Simulation summary

Formula & Functional & Remark & Triplet energy relative to the singlet state [kJ mol⁻¹] \\
\hline
gaseous RhO(CH2CHCH2)(CO)2 & ωB97M-V//ωB97X-D3(BJ) & a species has a lower, rearranged form & 33.5 \\
gaseous CrO(NH2NH)(OH)Cl2 & ωB97M-V//ωB97X-D3(BJ) & spin-contaminated; hybrids probably favor this open-shell state too much & 2.8 \\
gaseous WH2(PH2)Cp & ωB97M-V//ωB97X-D3(BJ) & - & 20.5 \\